Simulation summary

According to r²SCAN+rVV10, the reaction O-[C4H12NSi]* + WF6 → O-WF5* + [C4H12NSi]F at a full inhibitor layer of bis(dimethylamino)dimethylsilane (bound by SiMe2(NMe2)2 + H* → SiC4H12N* + C2H7N; 2.1 per nm²) on a-SiO2 (4.1 OH/nm²) (1.45 nm² cell) (remark: not checked against measurements; one patch of a glass that a learned potential made; the slab has a lower form) has a transition-state energy (relative to the separated reactants) of 1.08 eV, an activation barrier (from the adsorbed state) of 1.52 eV, a reaction energy (from the separated reactants to the adsorbed products) of -0.27 eV and a reaction energy (from the separated reactants to the separated products) of -0.35 eV.

At the optB88-vdW//r²SCAN+rVV10 level, the reaction [S]* + Mo(C6H6)2 → [S]Mo(C6H6)* + C6H6 at a full inhibitor layer of butanethiol (bound by BuSH → C4H9* + S* + ½ H2; 2.7 per nm²) on clean (110) facet of W (1.48 nm² cell) (remark: not checked against measurements; a structure isn't fully relaxed; an unconfirmed saddle) shows a transition-state energy (relative to the separated reactants) of 1.45 eV.

According to rev-vdW-DF2//r²SCAN+rVV10, the reaction Ru(C6H6)(chd) → C12H13Ru* + H* (by C-H scission; Ru(C6H6)(chd) = (benzene)(1,3-cyclohexadiene)ruthenium) on clean (0001) facet of Ru (1.01 nm² cell) (remark: r2SCAN+rVV10 missed its lab check on barriers; crowded by its periodic images) has a transition-state energy (relative to the separated reactants) of -2.62 eV.